Task: estimate the r2SCAN+rVV10 result for the etch step *WOCl3 + *Cl → WOCl4(g) (the W is an adatom, and takes Cl from the terrace) on W(110) with 0.9 Cl/nm² on the terrace (periodic surface cell, 1.13 nm² in area) (remark: not checked against measurements).
Answer: reaction energy (to the separated products) 6.33 eV, reaction energy (to the adsorbed product in its lowest form found) 1.42 eV and desorption energy of the gaseous product (from its lowest adsorbed form found) 4.91 eV

Q: What does RPBE//rev-vdW-DF2 give for the reaction Mo(acac)3* → Mo(acac)2* + acac* on Mo(110) (acac: acetylacetonate) (remark: this method puts whole depositions too far uphill)?
A: The reaction energy (each species adsorbed separately) is -0.50 eV.